First-principles data

HISS + transition-state theory with a kT/h prefactor run on regular Si-O bond adjacent to the SiO₂/4H-SiC(112̄0) interface, 0.2 Å into the 4H-SiC from interface 1, total charge 0, reaction: Si-O + H2O → Si-OH + H-O (remark: one path at one site in one model; may include a change elsewhere in the stack; the products have a lower arrangement; not checked against measurements) finished: log10 of the reverse-reaction rate per second with zero-point vibrational energy correction, 125 °C = -4.7, log10 of the reverse-reaction rate per second with zero-point vibrational energy correction, 400 °C = 2.7